First-principles data

rhombohedral Sb₂SiTe₄ (R3m) was studied in r2SCAN+rVV10, where its net magnetization equals 0.0 Bohr magnetons per atom.